First-principles data

La4Ca3Ba9Sb12 (R3), temperature: 300 by Boltzmann equation in PET-MAD, on a structure that the potential relaxed and DFT didn't → wave-like tunneling fraction of κL at 300 K from the Boltzmann transport equation with a machine learning potential 27 %, four-phonon scattering fraction for heat-carrying phonons at 300 K (BTE, MLIP) 10 %, MLIP-BTE mean free path Λ50 at 50% thermal conductivity accumulation at 300 K 13.4 nm, a-axis lattice thermal conductivity at 300 K (BTE, machine-learned potential) 0.68 W/mK, b-axis lattice thermal conductivity at 300 K (machine-learned interatomic potential, phonon BTE) 0.68 W/mK, lattice thermal conductivity along [001] at 300 K obtained by solving the BTE with MLIP force constants 0.79 W/mK
Li3IBr2 (P-3m1) by DFT-r2SCAN → computed Eg (direct) 4.36 eV